Computed values

Compound, Space group, System, Functional, Remark, Result
(001) HfAsS surface, "P4/nmm, tetragonal", -, r2SCAN meta-GGA, "on (001), nearest to Hf and S", "DFT-r2SCAN reaction barrier for H2 dissociation starting from the free molecule and clean surface 1.44 eV; transition-state (TS) energy for H2 splitting at the r2SCAN level 1.44 eV; energy of dissociatively adsorbed H2 with adjacent fragments, using the r²SCAN functional 1.19 eV"
Sc4GeS2, Cmcm, (130) surface, r2SCAN meta-GGA, "on (130), with the saddle 0.05 eV below the gas", DFT-r2SCAN reaction barrier for H2 dissociation starting from the free molecule and clean surface 0 eV
(0001) Zr5Hg2Tl2C2N2 surface, "P-3m1, trigonal", -, r2SCAN meta-GGA, "on (0001), nearest to Hg and Tl", DFT-r2SCAN reaction barrier for H2 dissociation starting from the free molecule and clean surface 1.61 eV; transition-state (TS) energy for H2 splitting at the r2SCAN level 1.61 eV
(0001) Hf3Cd4B4 surface, "R-3m, rhombohedral", -, r2SCAN meta-GGA, "on (0001), next to Cd", "DFT-r2SCAN reaction barrier for H2 dissociation starting from the free molecule and clean surface 1.51 eV; transition-state (TS) energy for H2 splitting at the r2SCAN level 1.51 eV; energy of dissociatively adsorbed H2 with adjacent fragments, using the r²SCAN functional 0.74 eV"
(001) ZrSiSe surface, "P4/nmm, tetragonal", -, r2SCAN meta-GGA, "on (001), next to Se and Zr", "DFT-r2SCAN reaction barrier for H2 dissociation starting from the free molecule and clean surface 2.12 eV; transition-state (TS) energy for H2 splitting at the r2SCAN level 2.12 eV; energy of dissociatively adsorbed H2 with adjacent fragments, using the r²SCAN functional 1.86 eV"
(110) TaW7 surface, "Im-3m, cubic", -, r2SCAN meta-GGA, "on the W side of (110), with the saddle 0.44 eV below the gas", DFT-r2SCAN reaction barrier for H2 dissociation starting from the free molecule and clean surface 0 eV
(01-11) CoNiAlSi2 surface, "P3m1, trigonal", -, r2SCAN meta-GGA, "on the Si side of (01−11), with the saddle 0.10 eV below the gas", DFT-r2SCAN reaction barrier for H2 dissociation starting from the free molecule and clean surface 0 eV
SrCoGe3, I4mm, (100) surface, r2SCAN meta-GGA, "on (100), nearest to Co", DFT-r2SCAN reaction barrier for H2 dissociation starting from the free molecule and clean surface 0.09 eV
(100) MgSc2O4 surface, "Fd-3m, cubic", -, r2SCAN meta-GGA, "on (100), next to Mg and O", "DFT-r2SCAN reaction barrier for H2 dissociation starting from the free molecule and clean surface 0.31 eV; H2 dissociation barrier relative to the adsorbed molecule at the r2SCAN level 0.44 eV; transition-state (TS) energy for H2 splitting at the r2SCAN level 0.31 eV; energy of dissociatively adsorbed H2 with adjacent fragments, using the r²SCAN functional 0.09 eV"
(001) La6PtI10 surface, "P-1, triclinic", -, r2SCAN meta-GGA, "on (001), next to La", DFT-r2SCAN reaction barrier for H2 dissociation starting from the free molecule and clean surface 0.39 eV; H2 dissociation barrier relative to the adsorbed molecule at the r2SCAN level 0.48 eV; transition-state (TS) energy for H2 splitting at the r2SCAN level 0.39 eV
(0001) Sc2CBi surface, "R-3m, rhombohedral", -, r2SCAN meta-GGA, "on the Sc side of (0001), nearest to Sc", DFT-r2SCAN reaction barrier for H2 dissociation starting from the free molecule and clean surface 0.14 eV; transition-state (TS) energy for H2 splitting at the r2SCAN level 0.14 eV
ScGeS, P4/nmm, (001) surface, r2SCAN meta-GGA, "on (001), next to S and Sc", "DFT-r2SCAN reaction barrier for H2 dissociation starting from the free molecule and clean surface 1.65 eV; transition-state (TS) energy for H2 splitting at the r2SCAN level 1.65 eV; energy of dissociatively adsorbed H2 with adjacent fragments, using the r²SCAN functional 1.53 eV"
MgZn2O3, P31m, (10-10) surface, r2SCAN meta-GGA, "on (10−10), next to Mg and O", "DFT-r2SCAN reaction barrier for H2 dissociation starting from the free molecule and clean surface 0.14 eV; H2 dissociation barrier relative to the adsorbed molecule at the r2SCAN level 0.34 eV; transition-state (TS) energy for H2 splitting at the r2SCAN level 0.14 eV; energy of dissociatively adsorbed H2 with adjacent fragments, using the r²SCAN functional 0.11 eV"
(111) AcN2 surface, "C2/c, monoclinic", -, r2SCAN meta-GGA, "on (111), next to Ac and N", "DFT-r2SCAN reaction barrier for H2 dissociation starting from the free molecule and clean surface 0.16 eV; H2 dissociation barrier relative to the adsorbed molecule at the r2SCAN level 0.30 eV; transition-state (TS) energy for H2 splitting at the r2SCAN level 0.16 eV; energy of dissociatively adsorbed H2 with adjacent fragments, using the r²SCAN functional -0.37 eV"
(10-10) 2H-GaAs surface, -, -, r2SCAN meta-GGA, "on (10−10), next to As and Ga", "DFT-r2SCAN reaction barrier for H2 dissociation starting from the free molecule and clean surface 1.02 eV; transition-state (TS) energy for H2 splitting at the r2SCAN level 1.02 eV; energy of dissociatively adsorbed H2 with adjacent fragments, using the r²SCAN functional 0.11 eV"
(100) CaTh3CN3 surface, "Pm-3m, cubic", -, r2SCAN meta-GGA, "on the CaThN2 side of (100), next to Ca, N and Th", DFT-r2SCAN reaction barrier for H2 dissociation starting from the free molecule and clean surface 0.1 eV; H2 dissociation barrier relative to the adsorbed molecule at the r2SCAN level 0.18 eV; transition-state (TS) energy for H2 splitting at the r2SCAN level 0.10 eV
(0001) HfCdB surface, "P-3m1, trigonal", -, r2SCAN meta-GGA, "on (0001), next to Hf", DFT-r2SCAN reaction barrier for H2 dissociation starting from the free molecule and clean surface 0.68 eV; transition-state (TS) energy for H2 splitting at the r2SCAN level 0.68 eV
Nb6As2S7, P-62m, (0001) surface, r2SCAN meta-GGA, "on (0001), nearest to As and S", "DFT-r2SCAN reaction barrier for H2 dissociation starting from the free molecule and clean surface 1.3 eV; transition-state (TS) energy for H2 splitting at the r2SCAN level 1.30 eV; energy of dissociatively adsorbed H2 with adjacent fragments, using the r²SCAN functional 0.51 eV"
(10-1) ScHf5N3 surface, "C2/m, monoclinic", -, "the study of a molecule's splitting in DFT (r2SCAN, on a path from the gas that only a learned potential relaxed)", on (10−1), DFT-r2SCAN reaction barrier for H2 dissociation starting from the free molecule and clean surface 0 eV
Ba2MnO3, Pnma, (210) surface, r2SCAN meta-GGA, "on (210), next to Mn", DFT-r2SCAN reaction barrier for H2 dissociation starting from the free molecule and clean surface 0.56 eV; H2 dissociation barrier relative to the adsorbed molecule at the r2SCAN level 0.67 eV; transition-state (TS) energy for H2 splitting at the r2SCAN level 0.56 eV
(0001) Ba3NiO4 surface, "R-3c, rhombohedral", -, r2SCAN meta-GGA, "on (0001), next to Ba and O", "DFT-r2SCAN reaction barrier for H2 dissociation starting from the free molecule and clean surface 0.11 eV; H2 dissociation barrier relative to the adsorbed molecule at the r2SCAN level 0.21 eV; transition-state (TS) energy for H2 splitting at the r2SCAN level 0.11 eV; energy of dissociatively adsorbed H2 with adjacent fragments, using the r²SCAN functional -0.12 eV"
(0001) Sc3Pb2N2 surface, "P-3m1, trigonal", -, r2SCAN meta-GGA, "on (0001), next to Pb", "DFT-r2SCAN reaction barrier for H2 dissociation starting from the free molecule and clean surface 1.44 eV; transition-state (TS) energy for H2 splitting at the r2SCAN level 1.44 eV; energy of dissociatively adsorbed H2 with adjacent fragments, using the r²SCAN functional 0.92 eV"
(101) Li2Rh2ZnAl2Si surface, "P-4m2, tetragonal", -, r2SCAN meta-GGA, "on the ZnAl side of (101), next to Al and Rh", "DFT-r2SCAN reaction barrier for H2 dissociation starting from the free molecule and clean surface 0.38 eV; transition-state (TS) energy for H2 splitting at the r2SCAN level 0.38 eV; energy of dissociatively adsorbed H2 with adjacent fragments, using the r²SCAN functional -0.37 eV"
(001) Zr3Ge2AsSeS2 surface, "P-4m2, tetragonal", -, r2SCAN meta-GGA, "on (001), next to Se and Zr", "DFT-r2SCAN reaction barrier for H2 dissociation starting from the free molecule and clean surface 2.01 eV; transition-state (TS) energy for H2 splitting at the r2SCAN level 2.01 eV; energy of dissociatively adsorbed H2 with adjacent fragments, using the r²SCAN functional 1.74 eV"